| formula | case | functional | remark | result |
|---|---|---|---|---|
| Cl/Ge(110) | neutral C atom on Ge's site, 1.36 nm² cell | HSE06-D3(BJ)//r2SCAN+rVV10 | r2SCAN+rVV10 missed its lab check; includes the strain of a crowded layer | segregation energy from the 6th layer to the outermost layer, negative when segregation is favoured -0.75 eV; energy change on moving the atom from the sixth layer to the second layer -0.74 eV; E_seg (layer 6 → layer 3), negative if favorable -0.25 eV; fourth-layer segregation energy, referenced to the sixth layer, negative if favourable -0.10 eV |
| isolated neutral Co–Lu atom pair | lowest electronic state found, the interaction energy over the bare nuclei's repulsion | scalar-relativistic r2SCAN | not checked against measurements; r2SCAN's free Co atom has a configuration that isn't the lowest in CCSD(T) | screening function φ(1 Å) 0.00433; screening function φ(1.1 Å) 0.00277; screening function φ(1.2 Å) 0.00173; screening function φ(1.3 Å) 0.00103; screening function φ(1.4 Å) 0.000564; screening function φ(1.5 Å) 0.000264 |